## amorphous HfO2 with 6.7 OH per nm², reaction O-H* + Si3H8 → O-SiH2(SiH3)* + SiH4, 1.19 nm² cell, gas at 10 Pa
transition-state theory on r2SCAN+rVV10 results
remark: this method missed its lab check on sticking probabilities; one patch of a glass that a learned potential made; with estimated vibrations
base-10 logarithm of the Arrhenius A factor for reaction from the adsorbed precursor state in s⁻¹ at 250 °C: 10.7
base-10 logarithm of the unimolecular rate constant from the adsorbed state in s⁻¹ at 250 °C: 1.0